DFT results

1. GaSe-type Ga2SeTe bilayer in AbbA BccB stacking with the layers facing each other through their Te planes, each layer Te-Ga-Ga-Se from the interface outward, site letters run upward through the stack, cations lowercase and anions uppercase: DFT-LDA (remark: not checked against measurements) theoretical band gap 1.02 eV
2. vacancy-compensated Ga-doped Pca2₁ ZrO2, Ga on 6.25% of cation sites and vacancies on 1.56% of O sites, film orientation (001), biaxial strain -3%, one Zr30Ga2O63 SQS, switching path: uniform, polar ↔ spacer layer swap: HSE06 on r2SCAN+rVV10 geometries theoretical band gap (at the transition state) 5.04 eV
3. La,F-codoped monoclinic ZrO2 (P21/c) with La on 6.25% of cation sites and F on 3.12% of anion sites, cell and ions relaxed to zero stress, single Zr30La2O62F2 SQS cell: HSE06 on r2SCAN+rVV10 geometries (remark: not checked against measurements) theoretical band gap (counting any defect levels) 5.30 eV
4. vacancy-compensated Gd-doped Pca2₁ HfO2, Gd on 6.25% of cation sites and vacancies on 1.56% of O sites, (111)-oriented film at +1% biaxial strain, single Hf30Gd2O63 special quasirandom structure, lowest unconstrained polarization-switching path found for 32 formula units: HSE06 on r2SCAN+rVV10 geometries (remark: the saddle is unconfirmed; 4f levels left out) theoretical band gap (at the transition state) 5.53 eV